Simulation summary

1. InGaZnO₄ in a low-density amorphous state at 5.53 g/cm³, O atom (bonded to 2 In, 1 Ga and 1 Zn; 3.53 Å from the defect) at an O vacancy (charge +2; the missing O was bonded to 2 In and 2 Zn; nearest metals In at 2.0 Å, Zn at 2.5 Å, In at 2.6 Å, Zn at 3.1 Å and Zn at 3.3 Å): r2SCAN (remark: such values missed their lab check; a learned potential made the glass; includes a lasting rearrangement of the glass) ¹⁷O quadrupole coupling C_Q (eQV_zz/h) -1.60 MHz, quadrupolar asymmetry 0.89